Ba₄SbP in No. 63
functional: r²SCAN+SOC
remark: doubtful: the cell and its end members may not have kept one structure
mixing energy relative to Ba₂Sb and Ba₂P in the I4/mmm structure: 27.14 meV atom⁻¹